{"formula": "Ag3In", "sg": "Pm-3m, #221", "case": "on the lattice of Cd3In", "xc": "DFT (PBEsol)", "density of states within about 0.2 eV of the Fermi level [states/eV per atom]": 0.362}
{"formula": "BaSi2", "sg": "P6/mmm", "case": "at 1 GPa", "measured": "BaSi2 (orthorhombic) at ambient pressure: band gap 1.3 eV (polycrystal, resistivity vs temperature)", "xc": "DFT (PBEsol)", "calculated band gap [eV]": 0.0}
{"formula": "ordered Mg0.75Zn0.25Se", "sg": "P-6m2, #187", "xc": "MACE-MPA-0 (machine-learned potential)", "energy of formation [eV/atom]": -1.0}
{"formula": "Al3C2Si", "sg": "P63/mmc", "xc": "DFT (PBEsol)", "lowest optical phonon at the zone centre (negative if imaginary) [cm⁻¹]": 43.46}
{"formula": "Mg6S3Se2Te", "sg": "P4/mmm", "xc": "DFT (PBE)", "hole mass (harmonic mean over directions) [m_e]": 0.488}
{"formula": "ordered Sn0.5Ge0.5Se0.25Te0.75", "sg": "Cm, #8", "xc": "HSE06@PBE", "calculated smallest direct gap [eV]": 0.700}
{"formula": "MgMnTe2", "sg": "P-4m2, #115", "case": "-1.2% uniaxial strain along [001]", "xc": "DFT-LDA", "largest spin moment on one atom [μB]": 3.979}
{"formula": "ordered ZrNCl0.5Br0.5", "case": "2D sheet", "xc": "DFT (PBE)", "remark": "doubtful: it includes the strain energy of another functional's geometry", "energy of formation [eV/atom]": -1.8}